{"formula": "free-standing (101) slab of tetragonal (P42/nmc) Hf0.5Zr0.5O2 with 6 cation layers", "case": "indexed on a 3.6 × 3.6 × 5.2 Å cell, Hf and Zr in alternate planes, bare, doped with 1 N for O and 1 F for O per 45 Å² cell, dopants in the outermost cation layer", "xc": "one-shot HSE06 on r²SCAN+rVV10 orbitals and geometries", "remark": "the same calculation in r2SCAN+rVV10 missed its lab check; the doped film is only metastable; the doped film is only metastable with the dopants in the middle", "segregation energy from the film's middle (negative if favorable) [eV per N]": -0.903}
{"formula": "freestanding anatase (I41/amd) TiO2 (101) slab with 6 cation layers", "case": "2×1 cell, bare, doped with 1 N for O and 1 F for O per 39 Å² cell, dopants in the second cation layer", "xc": "r²SCAN+rVV10", "remark": "this method missed its lab check", "segregation energy from the film's middle (negative if favorable) [eV per N]": -0.018}
{"formula": "free-standing ZrO2 slab (parent phase: polar orthorhombic Pca21, orientation: (001), cation layers: 6)", "case": "polar axis c, 1×2 cell, with 2 × (OH⁻ added on the positive face and H⁺ added on the negative face), doped with 1 N for O and 1 F for O per 53 Å² cell, dopants in the outermost cation layer at the polarization's negative face", "xc": "one-shot HSE06 on r²SCAN+rVV10 orbitals and geometries", "remark": "the same calculation in r2SCAN+rVV10 missed its lab check", "segregation energy from the film's middle (negative if favorable) [eV per N]": -1.486}